DFT results

formula  system  functional  remark  Bader charge on the attacked Nb atom [e]  partial charge (Bader) on the leaving O [e]  Bader effective charge of the O atom originating from the molecule [e]  q_Bader(transferred H) [e]
Nb2O5 (amorphous)  reaction Nb-O + H2O → Nb-OH + H-O of one molecule with one Nb-O bond, with the unreacted molecule near a typical 2.05 Å bond between the Nb to be attacked (7 O neighbors) and the leaving O (2 Nb neighbors, bond angle 110°)  r2SCAN+rVV10  a learned potential made the glass; other bonds change too  2.85  -1.05  -1.27  0.67